formula; symmetry; case; theory; remark; result
tetragonal NaAgGa2Te4; I-4, No. 82; (001) plane strained biaxially by -0.75%; PET-OMat-S (machine-learned potential); -; volume per atom 33.4 Å3/atom
Rb4SeSO6; P3m1; -; SevenNet-0 (machine-learned potential); -; volume per atom 22.3 Å3/atom
rhombohedral IrCu; R-3m, No. 166; -; MACE-MPA-0 (machine-learned potential); -; "C44 71.01 GPa; νH 0.329; longitudinal sound speed in the polycrystalline material 4.863 km/s; vt (polycrystal) 2.455 km/s; θD from elastic constants 345.2 K"
tetragonal Cr2Mn3Al; P4/mmm, No. 123; -; DFT (LDA); -; volume per atom 10.8 Å3/atom
rhombohedral Ba2AgP; R-3m, No. 166; -; DFT-r2SCAN; -; mh* (harmonic average over directions) 1.110 m0
monoclinic Sc6Sb2PS3; C2/m, No. 12; -; DFT-r2SCAN; without LO-TO splitting; ω_max(Γ) 314 cm^-1
tetragonal Cu2CoGeSe4; I-42m, No. 121; -; PBEsol+SOC; -; total magnetic moment per atom 0.00 μB/atom
orthorhombic TaNbAsP; Imm2, No. 44; -; DFT-PBEsol; -; density of electronic states g(E) within roughly 0.4 eV on either side of the Fermi level 0.212 states/eV per atom
tetragonal LaRhGa3; I4mm, No. 107; cell parameters taken from LaRhSi3; DFT-r2SCAN; -; minimum optical phonon frequency ω_min at the Γ point (imaginary modes negative) 62.44 cm^-1
tetragonal LiGaS2; I-42d, No. 122; -; AFQMC; -; E_coh 3.884 eV atom⁻¹
cubic GaAl3N4; P-43m, No. 215; (001) plane strained biaxially by -0.75%; DFT-r2SCAN; -; "density ρ 4.056 g cm⁻³; mean nearest-neighbour distance 1.894 Å; d_min(Al–first shell) 1.887 Å; longest Al bond length in the first coordination shell 1.887 Å; out-of-plane strain ε⊥ for the (001) orientation 0.794 %"
Hf2Al; P63/mmc; -; PET-MAD-S 1.6 (machine-learned potential); -; ΔEf -0.32 eV atom⁻¹
tetragonal ZrTe; P4/nmm, No. 129; -; DFT (LDA); -; minimum optical phonon frequency ω_min at the Γ point (imaginary modes negative) 66.74 cm^-1
RbTl2NbSe4; I-42m; at 2 GPa; TM; -; volume per atom 28.9 Å3/atom
NbAl; P63/mmc; -; DFT-PBEsol; -; volume per atom 16.9 Å3/atom
orthorhombic BaScCuTe3; Cmcm, No. 63; -; DFT-r2SCAN; -; ΔEf -1.37 eV atom⁻¹